transition-state theory on PBEsol with r²SCAN+rVV10's prefactor gives a single Ir adatom at a B step (with a triangular microfacet) of Cu(111) (remark: the same calculation in r2SCAN+rVV10 missed its lab check on barriers; the adatom is metastable, as it's lower once it enters or rearranges the surface) a terrace hopping rate per path at 25 °C of 1.6e+10 s⁻¹ and a terrace hopping rate per path at 100 °C of 4.1e+10 s⁻¹.